Simulation summary

CuAl2-type NiTa₂ (space group I4/mcm, #140)
functional: LAK
DOS within ~0.2 eV of E_F: 0.775 states/eV per atom

Ti3TaSi4 (space group Pmmm)
functional: WC
DOS within ~0.2 eV of E_F: 0.571 states/eV per atom

GaCr₂As (space group P2₁, #4), under +6.75% shear between [100] and [010]
functional: LDA
DOS within ~0.2 eV of E_F: 1.101 states/eV per atom
spin polarization around the Fermi energy: 14.58 %
largest single-site spin moment (m_max): 0.668 μB

hexagonal close-packed Ru
functional: PBE
DOS within ~0.2 eV of E_F: 0.818 states/eV per atom
⟨v_F⟩: 6.684 10⁵ m/s

Ni₂Co₂GeSi₃ (space group Pm, #6)
functional: PW91
DOS within ~0.2 eV of E_F: 0.389 states/eV per atom

NbTaC₂ (space group Pmm2, #25), using the TaNbN₂ cell parameters
functional: LDA
DOS within ~0.2 eV of E_F: 0.709 states/eV per atom
⟨v_F⟩: 4.022 10⁵ m/s

Al₇Ga (space group Cmmm, #65), [010] axis strained uniaxially by -1%
functional: PBE
DOS within ~0.2 eV of E_F: 0.422 states/eV per atom

HgSiBi₂ (space group P3m1, #156), at a pressure of 1.5 GPa
functional: PBEsol
DOS within ~0.2 eV of E_F: 0.512 states/eV per atom
⟨v_F⟩: 4.795 10⁵ m/s

WMoP₂I₂ (space group P6̄m2, #187)
functional: PBE+D3(BJ)
DOS within ~0.2 eV of E_F: 0.672 states/eV per atom

TaSnSeTe₃ (space group P3m1, #156)
functional: vdW-DF2
DOS within ~0.2 eV of E_F: 1.016 states/eV per atom

GaBPAs (space group P3m1), -2.4% biaxial strain in the (0001) plane
functional: r²SCAN+D4
DOS within ~0.2 eV of E_F: 0.081 states/eV per atom
E_strain: 14.49 meV per atom
mean in-plane stress σ_∥ (positive = tensile): -5.913 GPa

ScAu2NiO4 (space group P-3m1)
functional: PBE
remark: not the ground state
DOS within ~0.2 eV of E_F: 0.311 states/eV per atom
spin polarization around the Fermi energy: 87.36 %
largest single-site spin moment (m_max): 0.889 μB

melonite (NiTe₂), ε_biax = -1% in the (0001) plane
functional: PBE+D3(BJ)
remark: doubtful: the average over energy may be far from the value at the Fermi level itself, and can even change the other way
DOS within ~0.2 eV of E_F: 0.534 states/eV per atom

Cu5NiSn2 (space group Pmm2), -0.8% uniaxial strain along [010]
functional: LDA
DOS within ~0.2 eV of E_F: 0.341 states/eV per atom

A15 SnNb₃ (space group Pm3̄n, #223)
functional: r²SCAN+rVV10
DOS within ~0.2 eV of E_F: 1.348 states/eV per atom

MoWN₂ (space group P3̄m1, #164), +1% strain along the [0001] axis, no transverse cell relaxation
functional: PBEsol
DOS within ~0.2 eV of E_F: 0.449 states/eV per atom
⟨v_F⟩: 7.263 10⁵ m/s
E_strain: 2.391 meV per atom
applied uniaxial stress (σ > 0 for tension): 7.922 GPa

TiN (space group Fm3̄m, #225), using the HfN cell parameters
functional: PBE
DOS within ~0.2 eV of E_F: 0.574 states/eV per atom
⟨v_F⟩: 5.540 10⁵ m/s

Pb₂Ti₃S₂ (space group R3̄m, #166)
functional: LDA
DOS within ~0.2 eV of E_F: 0.773 states/eV per atom
shear modulus (VRH average): 37.91 GPa
VRH Young's modulus: 97.64 GPa
elastic tensor component C11: 142.9 GPa
elastic tensor component C12: 39.35 GPa
elastic tensor component C13: 51.79 GPa

HfVCN (space group P4/mmm, #123)
functional: PBE
DOS within ~0.2 eV of E_F: 0.659 states/eV per atom
⟨v_F⟩: 4.182 10⁵ m/s
spin polarization around the Fermi energy: 11.07 %
shear modulus (VRH average): 174.0 GPa
VRH Young's modulus: 424.9 GPa
elastic tensor component C11: 436.8 GPa

η-Sn₄Au (space group Ccce, #68), ε_biax = -3.6% in the (100) plane
functional: r²SCAN
DOS within ~0.2 eV of E_F: 0.384 states/eV per atom
E_strain: 25.59 meV per atom
mean in-plane stress σ_∥ (positive = tensile): -4.822 GPa

MoTaS₂Te₂ (space group P3m1, #156)
functional: LDA
DOS within ~0.2 eV of E_F: 0.603 states/eV per atom

NiPdSi (space group P6̄2m, #189), ε_biax = -1% in the (112̄0) plane
functional: rVV10
DOS within ~0.2 eV of E_F: 0.237 states/eV per atom

AlNi (space group P2₁3, #198)
functional: r²SCAN+SOC
DOS within ~0.2 eV of E_F: 0.270 states/eV per atom

CoRh (space group P6̄m2, #187), ε_biax = -2% in the (0001) plane
functional: MS2
DOS within ~0.2 eV of E_F: 0.970 states/eV per atom
⟨v_F⟩: 4.074 10⁵ m/s
spin polarization around the Fermi energy: -45.03 %
largest single-site spin moment (m_max): 2.091 μB

Cr2VAs2I2 (space group C2/m), +2.4% uniaxial strain along [001]
functional: PBE
remark: doubtful
DOS within ~0.2 eV of E_F: 0.197 states/eV per atom
spin polarization around the Fermi energy: 92.46 %

VCrB7C (space group Pm), +1.5% biaxial strain in the (001) plane
functional: PBE
DOS within ~0.2 eV of E_F: 0.134 states/eV per atom

Cu₂NiCo (space group P4mm, #99)
functional: MS2
DOS within ~0.2 eV of E_F: 0.574 states/eV per atom
⟨v_F⟩: 4.127 10⁵ m/s
spin polarization around the Fermi energy: -45.31 %
largest single-site spin moment (m_max): 1.749 μB

LiLaAu4Ge4 (space group P4mm)
functional: PBE
DOS within ~0.2 eV of E_F: 0.419 states/eV per atom

AlZn₂Hf (space group P4/mmm, #123), using the HfZn₂Ga cell parameters
functional: LDA
DOS within ~0.2 eV of E_F: 0.280 states/eV per atom
⟨v_F⟩: 6.984 10⁵ m/s

ZrS (space group P4/nmm, #129)
functional: GFN1-xTB (tight binding)
DOS within ~0.2 eV of E_F: 3.601 states/eV per atom
⟨v_F⟩: 0.799 10⁵ m/s

Al₃Ag₅ (space group C2, #5)
functional: PBEsol
remark: doubtful
DOS within ~0.2 eV of E_F: 0.267 states/eV per atom

VLaO₃ (space group Pm3̄m, #221)
functional: PBEsol+U
DOS within ~0.2 eV of E_F: 0.543 states/eV per atom